First-principles data

[LAK on r2SCAN geometries] amorphous In-Ga-Zn oxide (In:Ga:Zn = 2:3:1), In atom (bonded to 6 O; 3.99 Å from the defect) at an O vacancy with one H 2.1 Å away (charge -1; as H on metal; the missing O was bonded to 1 In and 2 Ga; the metals nearest to the vacant site are Ga at 1.6 Å, Ga at 1.6 Å, In at 2.3 Å, Ga at 3.5 Å and Ga at 3.8 Å) (remark: such values missed their lab check, which had only other elements; a learned potential made the glass; metals trap two of the electrons, and in HSE06 such forms are almost never as stable as charge +1): ¹¹⁵In quadrupolar coupling constant C_Q = -61 MHz
[LAK on r2SCAN geometries] a-In-Zn-O (cation ratio In:Zn = 1:3), In atom (bonded to 5 O; 2.98 Å from the defect) at an O vacancy holding two H (charge +2; as one H on metal and a hydroxyl; the missing O was bonded to 1 In and 3 Zn; nearest metals In at 1.9 Å, Zn at 2.2 Å, Zn at 2.2 Å, Zn at 2.3 Å and In at 3.3 Å) (remark: such values missed their lab check, which had only other elements; a learned potential made the glass; the sign means little, as η is near 1): ¹¹⁵In quadrupolar coupling constant C_Q = 83 MHz
[DFT-r2SCAN] a-In-Zn-O (cation ratio In:Zn = 2:1), In atom (bonded to 5 O at 2.05 to 2.18 Å), defect-free, quenched sample 4 (remark: such values missed their lab check, which had only other elements; a learned potential made the glass): ¹¹⁵In quadrupolar coupling constant C_Q = -138 MHz, quadrupolar asymmetry = 0.56
[HSE06 on r2SCAN geometries] a-In-Ga-O (cation ratio In:Ga = 2:1), In atom (bonded to 6 O; 3.81 Å from the defect) at an O vacancy holding two H (charge 0; as two H on metals; the missing O was bonded to 2 In and 2 Ga; nearest metals In at 1.9 Å, Ga at 2.1 Å, In at 2.1 Å, Ga at 2.9 Å and Ga at 3.4 Å) (remark: such values missed their lab check, which had only other elements; a learned potential made the glass; includes a lasting rearrangement of the glass): ¹¹⁵In quadrupolar coupling constant C_Q = 131 MHz